Crystal & Space group & Functional & Result \\
\hline
RbKF4 & P4/nbm & PBE0 & computed band gap 5.19 eV \\
GdMg3Rh3 & R3c & PBE & largest atom-resolved magnetic moment 6.90 μ_B; spontaneous magnetization 0.00 T; spin polarization ratio at the Fermi energy (absolute value) 0.0 %; energy gain of the FM state over the most stable alternative spin configuration -1 meV per magnetic atom \\
orthorhombic perovskite yttrium orthoscandate & - & diffusion Monte Carlo on cohesion (with LDA's fixed nodes, against r²SCAN) & diffusion Monte Carlo correction to the cohesive energy 0.03 eV/atom \\
MnSbO2(OH) & Cc & r²SCAN+U & largest atom-resolved magnetic moment 4.12 μ_B; spontaneous magnetization 0.00 T; energy gain of the FM state over the most stable alternative spin configuration -26 meV per magnetic atom \\